Calculated properties

NbSnSSe3, two-dimensional crystal, lattice fixed to that of VSnSSe3 by GGA-PBE -> DOS within ~0.2 eV of EF 0.453 states/eV per atom
Sc3YB2N6 (space group No. 8), -2% (100) biaxial strain by GGA-PBEsol (remark: doubtful) -> harmonic mean of the directional hole effective masses 1.476 m_0
InGaAlP3 (space group No. 8) by SevenNet-0 (machine-learned potential) -> mean atomic volume 22.5 Å^3/atom
Hg2Zn3S4Se (space group No. 44), +3% [100]/[010] shear strain by Stillinger-Weber (force field) -> strain energy 1.154 meV per atom, shear component of the stress tensor 0.551 GPa
Pt3Ni5Si4 (space group No. 156), +0.75% (10-10) biaxial strain by GGA-PBEsol -> DOS within ~0.4 eV of EF 0.418 states/eV per atom, strain energy 0.672 meV per atom, average of the two in-plane principal stresses (tension taken as positive) 1.325 GPa
MgHgZn2O4 (space group No. 8) by GGA-PBEsol -> average distance from the Hg site to its 4 nearest neighbors 2.229 Å
WSSe, two-dimensional crystal, both in-plane lattice constants changed by +1.6% by HSE06@PBE (remark: doubtful) -> electron affinity χ 3.31 eV
Lu2GaScO6 (space group P-6m2), +1.5% shear strain between [11-20] and [1-100] by DFT-LDA -> calculated direct gap Eg,dir 2.817 eV
InGaSb2 (space group No. 156) by PET-OMat-S (machine-learned potential) -> Hill shear modulus 20.84 GPa, Hill-averaged Young's modulus 53.04 GPa, stiffness matrix element C11 68.15 GPa, stiffness matrix element C12 27.96 GPa, stiffness matrix element C13 18.82 GPa, stiffness matrix element C33 82.81 GPa
NbTi2VSi4 (space group No. 47) by r²SCAN (remark: doubtful: it includes the strain energy of another functional's geometry) -> formation energy -0.43 eV/atom
xenotime-type scandium(III) phosphate, +1.5% axial strain along [110] at fixed cross-section by r²SCAN (remark: doubtful) -> average electron effective mass 2.75 m_0
AgHg2InSe4 (space group No. 8) by MACE-MPA-0 (machine-learned potential) -> compression modulus 39 GPa